{"compound": "SiOCH, modeled as methylated amorphous SiO₂ with 2.8 Si-CH₃ and 1.4 OH per nm²", "system": "reaction C3H9Si* + H2 → C3H10Si + H* at a full inhibitor layer of (dimethylamino)trimethylsilane (bound by SiMe3(NMe2) + H* → SiC3H9* + C2H7N; 0.7 per nm²), 1.45 nm² cell, gas at 10 Pa", "method": "transition-state theory on optB88-vdW//r2SCAN+rVV10", "remark": "r2SCAN+rVV10 missed its lab check on layers' densities and losses; one patch of a glass that a learned potential made; the slab may have a lower form", "Arrhenius activation energy of the reaction from the adsorbed state at 250 °C [eV]": 2.56, "log10 k_fwd (k_fwd in s⁻¹, adsorbed reactant) at 250 °C": -15.8, "common logarithm of the rate coefficient for the reverse process (per second) at 250 °C": -3.1, "Arrhenius activation energy for product desorption into the gas phase at 250 °C [eV]": 0.52, "log10 of the desorption rate constant of the gaseous product in s⁻¹ at 250 °C": 10.7, "log10 of the reaction probability per surface collision at 250 °C": -27.4}
{"compound": "a-Si₃N₄ with an areal density of 4.3 per nm² for NH₂ and 4.3 per nm² for NH", "system": "reaction N-H* + BuCHCH2 → N-(BuCHCH2·H)* (BuCHCH2 = 1-hexene), 1.16 nm² cell, gas at 10 Pa", "method": "transition-state theory on ωB97M-V//r2SCAN+rVV10", "remark": "r2SCAN+rVV10 missed its lab check on sticking probabilities; its edge-sharing tetrahedra may be unusually reactive; one patch of a glass that a learned potential made; the slab has a lower form", "Arrhenius activation energy of the reaction from the adsorbed state at 250 °C [eV]": 2.32, "log10 k_fwd (k_fwd in s⁻¹, adsorbed reactant) at 250 °C": -12.0, "common logarithm of the rate coefficient for the reverse process (per second) at 250 °C": -13.0, "log10 of the reaction probability per surface collision at 250 °C": -22.8}